Simulation summary

MoIr3 (P63/mmc) was studied in r²SCAN, where its E$_{f}$ equals -0.36 eV atom⁻¹.

Cu$_{2}$GeTeSe$_{2}$ (Cmc2$_{1}$, No. 36) was studied in HSE06+D3, where its computed direct band gap equals 1.14 eV, its ρ equals 6.01 g cm⁻³ and its decomposition energy ΔE$_{d}$ (compound minus competing phases) equals 9 meV/atom.

Within r2SCAN+rVV10, TaIr5 (Cmmm) is found to have an incompressibility of 362 GPa.

TiNbB2 (Amm2) was studied in r²SCAN, where its spin polarization P of the electric current (P < 0 for minority spin) equals 0.00 %, its smallest principal value of the plasma frequency tensor equals 3.53 eV, its maximum directional plasma frequency ω$_{p}$,max equals 6.48 eV, its resistivity scaling figure of merit ρ$_{0}$ × λ equals 11.3 10⁻¹⁶ Ω m², its ρ$_{0λ}$ along the optimal transport axis equals 6.3 10⁻¹⁶ Ω m² and its highest ρλ among the transport axes equals 19.0 10⁻¹⁶ Ω m².